Calculated properties

We ran DD-PBE0 on HSE06 geometries on a S-on-O substitution adjacent to a N-on-O substitution in wurtzite zinc monoxide (charge 0, spin 1/2, about Cs symmetry, nucleus: Zn with 1 N at 1.97 Å and 3 O at 2.00 Å, 1.97 Å from the atom with the most spin) and found that its ⁶⁷Zn electric quadrupole coupling e²qQ/h is -10.4 MHz and its local spin population from Voronoi analysis is 0.011 electrons.